DFT results

Calculations on an O atom (bonded to 2 In, 1 Ga and 1 Zn; 3.64 Å from the defect) at interstitial H (charge -1; as a hydroxyl; nearest metals Zn at 2.4 Å, Ga at 2.4 Å, Ga at 2.5 Å, Ga at 2.6 Å and In at 2.7 Å) in amorphous InGaZnO4 of low density (5.53 g/cm³) with LAK on r2SCAN geometries (remark: such values missed their lab check; a learned potential made the glass; metals trap two of the electrons, and in HSE06 such forms are almost never as stable as charge +1; includes a lasting rearrangement of the glass) yield a ¹⁷O quadrupolar coupling constant C_Q of 2.56 MHz.